cubic cobalt metal [Fm-3m, #225], Mo substitutional by RPBE -> solute local moment -0.4 μB, difference in total spin moment between the defective and perfect supercells, M(defect) − M(perfect) -3.7 μB
fcc elemental silver, Co substitutional by RPBE -> solute local moment 1.9 μB, difference in total spin moment between the defective and perfect supercells, M(defect) − M(perfect) 1.9 μB
body-centered cubic niobium metal, lattice vacancy paired with a Mn substitutional, in the lowest form on its migration path by GGA-PBEsol -> solute local moment 0.0 μB, difference in total spin moment between the defective and perfect supercells, M(defect) − M(perfect) 0.0 μB
Pt [Fm-3m], Mn on Pt's site by RPBE -> solute local moment 3.8 μB, difference in total spin moment between the defective and perfect supercells, M(defect) − M(perfect) 5.0 μB